Computed values

compound  space group  case  method  density of states within about 0.4 eV of the Fermi energy [states/eV per atom]
WTaB  P4/mbm  -  BEEF-vdW  0.418
Hf3Rh2NiInAl2  Cm  neutral Al vacancy, 27-atom cell  DFT (PBEsol)  0.540